{"compound": "scheelite-type calcium tungstate", "system": "(001) slab, 5.8 Å film", "method": "HSE06@PBE", "calculated energy gap [eV]": 6.1}
{"compound": "BaBe3O4", "space_group": "P-62c", "method": "GGA-PBEsol", "calculated widest band gap in the vicinity of the Fermi level [eV]": 4.195, "calculated HOMO-LUMO gap [eV]": 4.195}
{"compound": "monoclinic WMo2S3Se3", "space_group": "Cm", "system": "two-dimensional (2D) nanosheet, 1 layer", "method": "PBE+D3(BJ)", "nearest-neighbor distance averaged over all atoms [Å]": 2.445, "vertical height h between the lowest and highest atoms [Å]": 3.443, "lattice constant a [Å]": 3.218, "b lattice parameter [Å]": 16.71}
{"compound": "rhombohedral ZrNbC2", "space_group": "R-3m", "system": "Mn on the Nb site (Mn(Nb)), 1 in 7", "method": "LAK", "remark": "doubtful: it includes the strain energy of another functional's geometry", "substitutional energy [eV]": 3.8}
{"compound": "orthorhombic PtNiCu2", "space_group": "Pmm2", "system": "(110) slab, 6.3 Å film", "method": "MACE-MPA-0 (machine-learned potential)", "surface energy γ [J m-2]": 1.4}
{"compound": "orthorhombic ordered W0.5Mo0.5N", "space_group": "Pmm2", "system": "Sb on the W site (Sb(W)), 1 in 8", "method": "PET-OMAD-S (machine-learned potential)", "substitutional energy [eV]": 3.2}
{"compound": "cubic NbCo2", "space_group": "Fd-3m", "system": "Ti on the Nb site (Ti(Nb)), 1 in 8", "method": "PET-OMat-S (machine-learned potential)", "substitutional energy [eV]": -0.5}
{"compound": "CdCl2-type cadmium bromide", "system": "two-dimensional (2D) nanosheet, 2 layers", "method": "r2SCAN+D3(BJ)", "cleavage energy [J m-2]": 0.2}